DFT results

thermal ALD cycle RhH(PF3)4/purge/CH3CH2I/purge/H2/purge for Rh growth on Rh(111), doses: 10 Pa for 2 s then 100 Pa for 10 s then 100 Pa for 10 s, with 5 s purges by a mean-field microkinetic model on r²SCAN+rVV10//rev-vdW-DF2 (worse than guessing on published processes) (remark: this model missed its lab check; the slab's lower magnetic state isn't used; unlimited, CVD-like growth from an endless supply of gas, with solid Rh2P favoured; the precursor alone deposits more if its residues can form a compound) → net Rh growth per cycle (200 °C) 1.6 atoms/nm²